First-principles data

compound  system  theory  remark  result
thermal ALD of Ni2Si on Ni-terminated δ-Ni2Si(100) (axes b < a < c) from NiCp(NO), then SiH2Cl2  doses: 10 Pa for 2 s then 100 Pa for 10 s, with 5 s purges  a mean-field microkinetic model on rev-vdW-DF2 (worse than guessing on published processes)  this model missed its lab check; the precursor already loosens a ligand as it lands; the model has no sink for the precursor's carbon, so any that stays limits growth; some by-products' volatility is assumed; self-limited growth, off the film's composition, with solid C favoured  net Ni growth per cycle (400 °C) 2.8 atoms/nm²; net Si growth per cycle (400 °C) 5.5 atoms/nm²
thermal ALD cycle Ni(CO)4 → purge → Si3H8 → purge for NiSi on the Ni/Si-terminated (111) surface of NiSi  doses: 10 Pa for 2 s then 100 Pa for 10 s, with 5 s purges  a mean-field microkinetic model on RPBE//rev-vdW-DF2 (worse than guessing on published processes)  this model missed its lab check; growth from the precursor alone may be false; the model has no sink for the precursor's carbon, so any that stays limits growth; no growth of NiSi; that may be false, as this functional puts deposition too far uphill  net Ni growth per cycle (300 °C) 0.00 atoms/nm²; net Si growth per cycle (300 °C) 0.00 atoms/nm²; net Ni growth per cycle (400 °C) 0.00 atoms/nm²; net Si growth per cycle (400 °C) 0.00 atoms/nm²